Simulation summary

With DFT-r2SCAN, we obtain for O3-type sodium chromium disulfide a density ρ of 3.23 g/cm3, an E<sub>compound</sub> − E<sub>competing</sub> phases of -106 meV atom⁻¹ and an energy of cohesion of 3.89 eV atom⁻¹. When it is measured, the density is 3.3 g/cm³ (caswellsilverite, calculated from cell, X-ray).
With G0W0@r²SCAN, we obtain for monoclinic LiSi<sub>2</sub>P<sub>3</sub> (Cc) (start: r²SCAN) a smallest direct quasiparticle gap from G0W0 on top of r2SCAN of 1.73 eV and a difference between the direct and fundamental band gaps (G0W0 from r2SCAN) of 0.06 eV.
With DFT-r2SCAN, we obtain for a (100) slab of tetragonal InPt<sub>8</sub> (I4/mmm) a vacuum work function of 5.07 eV.
With DFT-r2SCAN, we obtain for orthorhombic Mn<sub>2</sub>ScBC (Cmcm) an average volume per atom of 10.9 A^3/atom.
With r²SCAN+U, we obtain for tetragonal VSrO<sub>3</sub> (P4/mbm) a magnetic moment of 0.00 μB/atom.
With DFT-r2SCAN, we obtain for a (10-11) slab of rhombohedral Ru<sub>3</sub>CoY<sub>2</sub> (R-3m) a vacuum work function of 2.86 eV.
With DFT-r2SCAN, we obtain for cryolite-type potassium hexafluoroyttrate (P2<sub>1</sub>/c) a K<sub>0</sub> of 34 GPa.
With AFQMC on cohesion (with the RPA's size correction), we obtain for cubic potassium hexafluorogallate (K<sub>3</sub>GaF<sub>6</sub>) (Fm-3m) an E<sub>coh</sub> (AFQMC) of 4.10 eV atom⁻¹ and a correlation fraction of the cohesive energy (E<sub>coh</sub>^corr/E<sub>coh</sub>) of 28.3 %.
With DFT-r2SCAN, we obtain for Sc2Al (P63/mmc) a modulus of rigidity (G) of 51 GPa and an elastic modulus of 125 GPa.
With DFT-PBEsol, we obtain for Pr2Mn3CoGe4 (P-4m2) a formation energy of -0.49 eV atom⁻¹.
With DFT-r2SCAN, we obtain for tetragonal SnBeAg<sub>2</sub>Te<sub>4</sub> (I-4) a calculated energy band gap of 0.68 eV.
With DFT-r2SCAN, we obtain for tetragonal Al<sub>5</sub>FeMn<sub>4</sub> (P4/mmm) a formation energy of -0.30 eV atom⁻¹.
Calculations on monoclinic ZnCuP<sub>4</sub>O<sub>12</sub> (C2/c) with r²SCAN+U yield a K<sub>0</sub> of 67 GPa.
With DFT-r2SCAN, we obtain for orthorhombic IrSm<sub>3</sub>Ge<sub>2</sub> (Pnma) (remark: 4f moments left out) a magnetic moment of 0.00 μB/atom.
Calculations on tetragonal Pt<sub>2</sub>SeS (P-4m2) with HSE06, with r²SCAN's spin-orbit correction yield a calculated bandgap of the PV cell absorber of 1.35 eV.
With DFT-r2SCAN, we obtain for a (100) slab of tetragonal magnesium cobalt hydride (nonmagnetic calculation) a specific surface energy of 0.88 J/m².